First-principles data

the WSSe/MoS₂ vdW heterojunction was studied in r²SCAN+rVV10 with HSE06 band edges (remark: this method failed a lab check: barrier for holes), where its valence-band offset (MoS₂ minus WSSe) equals -0.980 eV.